Computed values

Within RPBE at r2SCAN's lattice, a pair made of a C-for-Si substitution and H in an interstitial position (C_Si–Hᵢ) in alpha-quartz SiO₂ (P3₂21, no. 154) (charge +1, C1 symmetry, local vibrational mode: the 3rd highest of 6) (remark: its lab check passed, but had no case like this) is found to have a harmonic wavenumber of 1450 cm-1.
Within r2SCAN molecular dynamics, one impact of a neutral 15 eV Ar atom on fluorinated monoclinic HfO2(-111), with 18.3 F per nm² (incident along the normal, aimed at a point 0.1 Å from the middle of the widest gap between the top atoms, on a line that passes 1.73 Å from F 1.0 Å above the top and 1.85 Å from F 0.3 Å above the top, slab at 0 K) (remark: not checked against measurements; the total energy wasn't well conserved; one trajectory, not a mean) is found to have a kinetic energy of the reflected Ar of 5.23 eV and a share of its energy that the reflected Ar keeps of 34.9 %.
Within LAK on r2SCAN geometries, an O atom (bonded to 1 In, 1 Ga and 1 Zn; 2.83 Å from the defect) at interstitial H (charge +1; as a hydroxyl; nearest metals Ga at 2.3 Å, Ga at 2.4 Å, Zn at 2.6 Å, Zn at 2.6 Å and Ga at 2.9 Å) in non-crystalline InGaZnO₄ (remark: such values missed their lab check; a learned potential made the glass) is found to have a quadrupole coupling C_Q of ¹⁷O of 3.67 MHz.
carbon adatom on a free-standing trigonal-prismatic (2H) MoSe₂ monolayer was studied in r2SCAN+rVV10 (remark: a further charge may be stable), where its most stable charge with Fermi level in mid gap equals 0.00 e.
The etch step *RuOF2 + *F → RuOF3(g) (the Ru is an adatom, and takes F from the terrace) on Ru(0001) with 8.9×10¹⁴ F/cm² on its terrace (1.01 nm² cell) was studied in RPBE//r2SCAN+rVV10 (remark: not checked against measurements; the open-shell product is less sure), where its reaction energy (to the separated products) equals 1.14 eV and its desorption energy of the gaseous product equals 1.26 eV.
Within r2SCAN+rVV10, the band of the rock of SiH2 bonded to Ge and Si (mixed with the rock of SiH3 bonded to Si; motion of the slab's own bonds; one mode per cell) at the reacting site after the step Si2H6(g) → Si2H5* + H* (at the two atoms of one dimer (bare Si and bare Ge)) on otherwise H-covered Si(001)-2×1 (2.4 nm² cell) (remark: not checked against measurements; this method's intensities are noisy on Si and Ge, and weak ones by twofold or more; the product may have lower forms; less sure, as it couples to atoms that were held) is found to have an infrared intensity (per cell, field normal to the surface) of 3.1 km/mol.
an antiparallel PtS₂ homobilayer with the stacking sequence AbC AcB (sites lettered from the bottom, anions in capitals) was studied in optB86b-vdW (remark: not checked against measurements), where its calculated band gap equals 1.06 eV.
missing O atom near the interface of amorphous Hf₀.₅Zr₀.₅O₂ with amorphous SiO₂ (2.7 Å into the amorphous Hf0.5Zr0.5O2 from interface 1, at a site bonded to 2 Hf + 1 Zr) was studied in TASK (remark: one site in one model; includes a wider rearrangement of the stack; not converged with the cell's size; a lower structure may be missing; the same calculation in HSE06 missed its lab check), where its effective correlation energy U (charge +1) equals -0.49 eV.
Within a mean-field microkinetic model on optB88-vdW//rev-vdW-DF2 (worse than guessing on published processes), thermal ALD of Rh on Rh(111) from Rh(EtCp)(chd), then HI, then H2 (doses: 10 Pa for 2 s then 100 Pa for 10 s then 100 Pa for 10 s, with 5 s purges, chd: 1,3-cyclohexadiene) (remark: this model missed its lab check; the model has no sink for the precursor's carbon, so any that stays limits growth; no growth of Rh; that may be false, as this functional puts deposition too far uphill) is found to have a net Rh growth per cycle (100 °C) of 0.00 atoms/nm².
Within HSE06, interstitial H near the interface of amorphous Al2O3 on amorphous In3GaZn2O8 (5.3 Å into the amorphous In3GaZn2O8 from interface 1, bonded to 1 O at charge +1, bonded to 1 In + 1 Zn at charge -1) (remark: one site in one model; one charge is only metastable; this method missed its lab check) is found to have a transition level above valence band of amorphous In3GaZn2O8 (+1/-1) of 3.51 eV, a transition level below conduction band of amorphous In3GaZn2O8 (+1/-1) of -1.25 eV, a transition level above valence band of amorphous Al2O3 (+1/-1) of 3.37 eV and a transition level below conduction band of amorphous Al2O3 (+1/-1) of 2.06 eV.
An O atom (bonded to 1 In and 2 Ga; to 2 In and 2 Ga without the defect; 2.76 Å from the defect) at interstitial H (charge +1; as a hydroxyl; nearest metals Ga at 2.3 Å, Ga at 2.4 Å, Ga at 2.5 Å, In at 3.1 Å and In at 3.2 Å) in amorphous indium-gallium oxide (1:5 In:Ga) was studied in r2SCAN (remark: such values missed their lab check; a learned potential made the glass; the sign means little, as η is near 1), where its quadrupole coupling C_Q of ¹⁷O equals 3.15 MHz and its field-gradient asymmetry η equals 0.94.
Within harmonic transition-state theory on RPBE//rev-vdW-DF2, dissociation of adsorbed cyclo[C(CH₃)CH₂CH₂CH₂CH] into cyclo[C(CH₃)CH₂CH₂CHCH]* and H* on Al/Sc-terminated Al₃Sc(111) (remark: the reactant is unbound in this method, so this means little) is found to have a log10 of the forward rate constant in s⁻¹ (200 °C) of 1.9, a log10 of the forward rate constant in s⁻¹ (300 °C) of 3.6 and a log10 of the forward rate constant in s⁻¹ (400 °C) of 4.9.
Asᵢ diffusion in sinoite (Si₂N₂O) (path: the lowest for long-range travel along one line, charge -1) was studied in DD-r2SCAN (remark: a rival form or path lies close; not checked against measurements), where its migration volume (positive if pressure raises the barrier) equals 10.5 Å³, its slope of the migration barrier with tensile biaxial strain in the (001) plane equals -168 meV/% and its slope of the migration barrier with tensile strain under uniaxial stress along [100] equals -23 meV/%.
gas-phase AsOI₂ fragmenting into AsI₂ and atomic oxygen was studied in B2GP-PLYP-D3(BJ)//ωB97X-D3(BJ) (remark: not checked against measurements), where its bond dissociation energy at 0 K equals 3.35 eV.
A freestanding 0.39 nm thick membrane with (100) surface orientation, made of cubic Ir (Fm3̄m, no. 225) (2 atomic layers) was studied in r2SCAN (remark: not checked against measurements; the relaxation wasn't fully converged; magnetic here, unlike the bulk, perhaps spuriously), where its excess energy over the bulk crystal (0 K) equals 1.429 eV/atom and its excess energy per nominal surface area (0 K) equals 3.08 J/m².
[Fe(C₆H₅O₇)(H₂O)₃]− in water (octahedral, quintet, ligand bound by 1 alcohol OH and 2 carboxyl O, protonated at coordinated alcohol O; ligand, in any protonation state: citrate) was studied in B3LYP-D4/C-PCM with no outer waters, where its O-H bond length of the most positive H equals 0.971 Å, its zero-point energy equals 498.5 kJ/mol and its coordination number of Fe equals 6.